First-principles data

Formula; Symmetry; System; Functional; Remark; Specific surface energy [J/m²]
Zr9Mo4O3; P63/mmc; (21-30) surface; r2SCAN; -; 2.1
rhombohedral LaOF; R-3m; (0001) surface; r2SCAN; -; 0.4
SrLa2WO7; P21/c; (011) surface; r2SCAN; -; 0.9
monoclinic C3 Hf2 Ti2(201) surface; C2/m; -; r2SCAN; -; 2.3
monoclinic Ge6 Pt4 Y3(011) surface; P21/m; -; r2SCAN; -; 1.1
orthorhombic Bi3 La2 Sn3(111) surface; Pmmm; -; r2SCAN+rVV10; perhaps lowered by a distortion; 0.7
NbAs2; C2/m; (20-1) surface; r2SCAN; -; 1.1
orthorhombic H1 I1 Li2 O1(011) surface; Pnma; -; r2SCAN+rVV10; -; 0.3
tetragonal Al2 Ge1 Mg1 N4(102) surface; I-42m; -; r2SCAN; -; 2.3
monoclinic Ca4 In1 Rh1(110) surface; C2/c; -; r2SCAN; -; 0.7
rhombohedral Br1 Cs1 F6(12-32) surface; R-3; -; r2SCAN+rVV10; -; 0.2
monoclinic Pb1 S4 Tl2 Zr1(100) surface; C2/c; -; r2SCAN; -; 0.2
orthorhombic Bi1 Na1 Rh1(001) surface; Pnma; -; r2SCAN+rVV10; -; 0.8
spinel CdAl2O4(100) surface; Fd-3m; -; r2SCAN; may be polar; 1.8
Ba2NiUO6; Fm-3m; (100) surface; r2SCAN+U; -; 1.1
Bi3OTe3; P63/m; (0001) surface; r2SCAN+rVV10; -; 0.3
tetragonal Cu1 Gd2 O4(105) surface; I4/mmm; -; r2SCAN; may be polar; 1.1
tetragonal Al1 As3 Ga2(101) surface; I-4m2; -; r2SCAN; may be polar; 1.0
calcium ferrite-type SrIn2O4(001) surface; -; -; r2SCAN; -; 1.2
rhombohedral Al1 O6 Y3(10-11) surface; R-3; -; r2SCAN; -; 1.4
monoclinic C2 F4(102) surface; P21/c; -; r2SCAN+rVV10; -; 0.1
monoclinic Bi3 Se2 Te2(201) surface; C2/m; -; r2SCAN+rVV10; -; 0.3
tetragonal Ga2 Mg1 N4 Sn1(110) surface; I-42m; -; r2SCAN; -; 1.9
rhombohedral Al3 Au1 Hf2(02-21) surface; R-3m; -; r2SCAN; -; 1.8
orthorhombic Na2 Pt4 Sb3(101) surface; Cmce; -; r2SCAN; -; 0.6
orthorhombic As24 O41 V2(111) surface; P222; -; r2SCAN; perhaps lowered by a distortion; 0.1
orthorhombic As2 Ca2 Cd1(010) surface; Cmc21; -; r2SCAN; -; 0.8
tetragonal Cu2S(102) surface; -; -; r2SCAN; -; 0.4
rhombohedral Mo1 O6 Y3(0001) surface; R-3; -; r2SCAN+U; -; 1.4
ZnNi9O10; P-1; (10-3) surface; r2SCAN+U; -; 1.1
trigonal Al2 Co3 Hf1(11-20) surface; P-3m1; -; r2SCAN; -; 2.2
tetragonal Ir2 Si2 U1(105) surface; I4/mmm; -; r2SCAN; -; 1.9